Computed values

Se_As at the (111) extrinsic stacking fault in GaAs in F-43m, #216 (net charge +1 e) was studied in r2SCAN (VASP), where its Bader charge of Se (on the site nearest the fault plane) equals -0.7 e, its shortest Se-Ga distance (on the site nearest the fault plane) equals 2.566 Å, its displacement of Se off its site (on the site nearest the fault plane) equals 0.00 Å, its Bader charge of Se (far from the fault) equals -0.7 e, its shortest Se-Ga distance (far from the fault) equals 2.566 Å and its displacement of Se off its site (far from the fault) equals 0.00 Å.
Within DFT-r2SCAN, a substitutional Ti impurity at the W site in 2H-WSe2 in P63/mmc, #194 (2H phase, at the experimental lattice parameters, q = 0) (remark: the ground state's spin is unsure) is found to have a Bader charge of Se (mean over 6 atoms 2.5 Å from the defect's centre) of -0.64 e, a Bader charge of W (mean over 6 atoms 3.3 Å from the defect's centre) of 1.09 e and a Bader charge of Se (mean over 3 atoms 4.1 Å from the defect's centre) of -0.55 e.